{"formula": "monoclinic cyanobenzene", "sg": "Pc, monoclinic", "xc": "HISS+SOC", "theoretical E_gap [eV]": 4.86}
{"formula": "rhombohedral Cu2 Mn1 O6 S1", "sg": "R3, rhombohedral", "xc": "PBEsol+SOC", "remark": "doubtful", "theoretical E_gap [eV]": 0.00}